With PBEsol ΔSCF on HSE06 geometries, we obtain for an O atom (bonded to 1 Zn at 2.08 Å, 1 Hf at 2.15 Å and 1 In at 2.20 Å; 4.5 Å from the defect's centre; 1.9 Å into the amorphous InGa3Zn2O8 from the interface) at an O vacancy (charge +2; 2.0 Å into the amorphous HfO2 from the interface) in a stack of non-crystalline HfO2 layer over a non-crystalline InGa3Zn2O8 underlayer (remark: atoms' shifts narrowly missed their lab check; one small model of the interface) an EB(O 1s, with defect) − EB(O 1s, same atom without defect) of 0.50 eV, an initial-state O 1s binding energy shift relative to the same atom in the defect-free structure of 0.54 eV and a contribution of final-state screening to the oxygen 1s XPS shift compared with the same atom without the defect of -0.04 eV.
Calculations on an O atom (bonded to 1 Ti at 1.85 Å and 2 Al at 1.98 to 2.00 Å; bonded to the added Ti; 3.9 Å into the amorphous Al2O3 from the electrode's outer plane) at Ti on Al's site (2.2 Å into the amorphous Al2O3 from the electrode's outer plane) in a stack of amorphous Al2O3 between TiN(001) electrodes with 5.2 more O per nm² with r²SCAN ΔSCF (remark: atoms' shifts narrowly missed their lab check; one small model of the interface; the stack has a lower, rebuilt form; the shift's zero is unsure by a few tenths of an eV) yield an O 1s core-level shift (CLS) referenced to the average binding energy 3 to 5.5 Å from the metal in amorphous Al2O3 with the defect absent of -0.51 eV.
Calculations on an O atom (neighbours Ga at 1.94 Å (which has 5 O), In at 2.20 Å (6 O), In at 2.22 Å (5 O), In at 2.46 Å (5 O); 1.55 Å from the defect) at an O vacancy (charge 0; the missing O was bonded to 2 In and 1 Ga; nearest metals Ga at 1.6 Å, In at 1.7 Å, In at 2.7 Å, In at 2.9 Å and Ga at 3.4 Å) in amorphous In-Ga oxide (In:Ga = 1:2) with r²SCAN ΔSCF (remark: not checked against measurements; a learned potential made the glass) yield a ΔBE(O 1s) relative to the O mean in the defect-free film of -0.47 eV.
With LAK ΔSCF on r²SCAN geometries, we obtain for an O atom (neighbours Ga at 1.82 Å (which has 4 O), In at 2.10 Å (4 O), In at 2.14 Å (5 O); 2.39 Å from the defect) at an O vacancy (charge 0; the missing O was bonded to 2 In and 1 Ga; nearest metals Ga at 1.6 Å, In at 1.8 Å, In at 2.5 Å, In at 3.3 Å and In at 3.5 Å) in amorphous In-Ga-Zn oxide (In:Ga:Zn = 4:1:1) (remark: not checked against measurements; a learned potential made the glass) a ΔBE(O 1s) relative to the O mean in the defect-free film of 0.34 eV.
Calculations on a surface O atom (bonded to 4 La; 0.8 Å below the adsorbate-free surface's top heavy atom; one of 2 alike) beside reacted NF3 (split into NO (with O from the slab, on La and O) and 3 × F (on La)) on bare (0001)-oriented slab of hexagonal La2O3 (adsorption density 0.83 nm⁻²) with PBEsol ΔSCF on r²SCAN+rVV10 geometries (remark: its lab check passed, but had no case like this; the substrate's O line converged slowly; other products may be lower; a little less sure, as it converged slowly) yield an EB(O 1s) − EB(substrate O 1s) of -0.02 eV.
Calculations on an O atom (neighbours Ga at 1.81 Å (which has 4 O), Ga at 1.91 Å (4 O), Ga at 2.01 Å (6 O); 3.63 Å from the defect) at an O vacancy (charge 0; the missing O was bonded to 3 Ga; nearest metals Ga at 1.4 Å, Ga at 1.8 Å, Ga at 2.2 Å, Ga at 3.4 Å and Ga at 3.4 Å) in amorphous In-Ga oxide (In:Ga = 1:5) with HSE06 ΔSCF on r²SCAN geometries (remark: not checked against measurements; a learned potential made the glass) yield a ΔBE(O 1s) relative to the O mean in the defect-free film of 0.15 eV.
With HSE06 ΔSCF on r²SCAN geometries, we obtain for an O atom (neighbours In at 2.17 Å (which has 6 O), In at 2.18 Å (6 O), In at 2.29 Å (6 O), In at 2.37 Å (6 O)) in amorphous form of In2O3 (defect-free, melt-quenched sample 5) (remark: not checked against measurements; a learned potential made the glass) a ΔBE(O 1s) relative to the O mean in the defect-free film of -0.62 eV.
Calculations on an O atom (bonded to Mo; accepting an H bond from N; one of 2 alike) of intact adsorbed MoO2Cl2 on GaN (10-10) face with all top gallium sites singly occupied by NH2 and all top nitrogen sites singly occupied by hydrogen (adsorption density 1.01 nm⁻²) with PBEsol ΔSCF on r²SCAN+rVV10 geometries (remark: not checked against measurements; less sure, as electrons probably drifted into a level that the hole pulls down) yield an O 1s core-electron binding energy shift (ΔCEBE) relative to O bound to Mo in an isolated MoO2Cl2 molecule of -3.63 eV.
With LAK ΔSCF on r²SCAN geometries, we obtain for an added O atom (bonded to 6 Ti at 2.06 to 2.15 Å; 2.0 Å into the electrode from the electrode's outer plane) at O on C's site (2.0 Å into the electrode from the electrode's outer plane) in a stack of amorphous HfO2 between Ti3AlC(001) electrodes (remark: atoms' shifts narrowly missed their lab check; one small model of the interface; the stack's own moments are left out; the shift's zero is unsure by a few tenths of an eV; includes this model's interface dipole) an O 1s core-level shift (CLS) referenced to the average binding energy 3 to 5.5 Å from the metal in amorphous HfO2 with the defect absent of 0.72 eV.
Calculations on an O atom (bonded to 4 Hf at 2.09 to 2.69 Å; 2.7 Å from the defect's centre; 3.4 Å into the amorphous HfO2 from the interface) at an O dangling bond (backed by one Hf) (charge -1; 2.0 Å into the amorphous HfO2 from the interface) in a stack of HfO2 (amorphous) on WS2 (monolayer) with r²SCAN ΔSCF on HSE06+D3(BJ) geometries (remark: atoms' shifts narrowly missed their lab check; one small model of the interface) yield an EB(O 1s, with defect) − EB(O 1s, same atom without defect) of -0.24 eV.
With PBEsol ΔSCF on r²SCAN geometries, we obtain for an O atom (bonded to 1 Ta at 1.99 Å and 2 Hf at 2.11 to 2.34 Å; 2.6 Å from the defect's centre; 1.9 Å into the amorphous HfO2 from the electrode's outer plane) at O on N's site (0.9 Å outside the electrode's outer plane) in a stack of amorphous HfO2 between TaN(001) electrodes with 4.8 more O per nm² (remark: atoms' shifts narrowly missed their lab check; one small model of the interface; the stack has a lower, rebuilt form) an EB(O 1s, with defect) − EB(O 1s, same atom without defect) of -0.13 eV, an initial-state O 1s binding energy shift relative to the same atom in the defect-free structure of -0.29 eV and a contribution of final-state screening to the oxygen 1s XPS shift compared with the same atom without the defect of 0.16 eV.
Calculations on Si_{Hf}-Y_{Hf} in baddeleyite-type hafnium(IV) oxide (charge -1, atom: O with 1 Si at 1.64 Å, 1 Hf at 2.22 Å and 1 Y at 2.33 Å, 1.6 Å from the defect) with PBEsol ΔSCF on r²SCAN geometries (remark: such values missed their lab check) yield a ΔEB(O 1s) relative to the same site in the perfect lattice of 0.36 eV and an O 1s core-level binding energy shift relative to the average over O sites in the perfect crystal of 0.12 eV.
With r²SCAN ΔSCF on HSE06 geometries, we obtain for an O atom (bonded to 1 Ga at 1.89 Å and 2 In at 2.06 to 2.12 Å; 4.4 Å from the defect's centre; 4.4 Å into the amorphous InGaZnO4 from the interface) at C on O's site with added H (charge +5; 2.7 Å into the amorphous InGaZnO4 from the interface) in a stack of non-crystalline Al2O3 layer over a non-crystalline InGaZnO4 underlayer (remark: atoms' shifts narrowly missed their lab check; one small model of the interface; includes a wider rearrangement of the stack; atoms move off their sites) an O 1s XPS peak shift toward higher binding energy from the average position inside the amorphous InGaZnO4 before the defect is introduced of 0.28 eV.
Calculations on an O atom (neighbours Zn at 1.86 Å (which has 3 O), Zn at 1.93 Å (4 O), Zn at 1.94 Å (4 O); 3.38 Å from the defect) at an O vacancy with one H 3.9 Å away (charge -1; as H on metal; the missing O was bonded to 2 In and 1 Zn; the metals nearest to the vacant site are Ga at 1.1 Å, Zn at 1.8 Å, Zn at 2.0 Å, In at 3.3 Å and Zn at 3.4 Å) in amorphous In-Ga-Zn oxide (In:Ga:Zn = 3:1:1) with HSE06 ΔSCF on r²SCAN geometries (remark: not checked against measurements; a learned potential made the glass; it may ionize in a larger cell; metals trap two of the electrons, and in HSE06 such forms are almost never as stable as charge +1; without the cell's charged background, about 0.2 eV higher per unit of positive charge) yield a ΔBE(O 1s) relative to the O mean in the defect-free film of -0.62 eV.
With r²SCAN ΔSCF on HSE06+D3(BJ) geometries, we obtain for an O atom (bonded to 1 H at 0.96 Å and 2 Hf at 2.13 to 2.14 Å; 3.3 Å from the defect's centre; 1.5 Å into the amorphous HfO2 from the interface) at interstitial H (charge +1; 1.7 Å into the amorphous HfO2 from the interface) in a stack of HfO2 (amorphous) on WSe2 (monolayer) (remark: atoms' shifts narrowly missed their lab check; one small model of the interface; includes a wider rearrangement of the stack) an O 1s XPS peak shift toward higher binding energy from the average position inside the amorphous HfO2 before the defect is introduced of 1.81 eV.
With LAK ΔSCF on r²SCAN geometries, we obtain for a hydroxyl's O at interstitial H (charge +1) in amorphous gallium zinc oxide with an atomic Ga:Zn ratio of 1:2 (remark: a learned potential made the glass; without the cell's charged background, about 0.2 eV higher per unit of positive charge; most sites include a lasting rearrangement of the glass) an O 1s BE shift vs. the defect-free film's O mean (average of 27 sites) of 1.46 eV, a lowest of 27 site-resolved oxygen 1s binding-energy shifts, with the oxygen mean in the defect-free film taken as zero of 0.71 eV, a XPS binding-energy shift of O 1s from the oxygen average in the defect-free film (highest value among 27 sites) of 2.51 eV, an average O 1s binding energy of the 7 sites bonded to 1 Ga and 1 Zn minus the average for O in the defect-free film of 1.34 eV, an average O 1s binding energy of the 6 sites bonded to 1 Ga and 2 Zn minus the average for O in the defect-free film of 1.68 eV and a mean O 1s core-level binding-energy shift over the 3 sites bonded to 2 Zn (relative to the O mean in the defect-free film) of 0.80 eV.